Calculated properties

We ran r2SCAN+U on Fe3Si2O8 (P21/c) and found that its elastic constant (C11) is 213 GPa, its elastic constant (C12) is 69.4 GPa, its elastic constant (C13) is 89.5 GPa, its elastic constant (C22) is 259 GPa, its elastic constant (C23) is 98.9 GPa and its elastic constant (C33) is 243 GPa.
When Mg2Rh2Ge (Immm) is calculated with r2SCAN meta-GGA, the elastic constant (C44) is 26.0 GPa, the elastic constant (C55) is 37.1 GPa and the elastic constant (C66) is 72.0 GPa.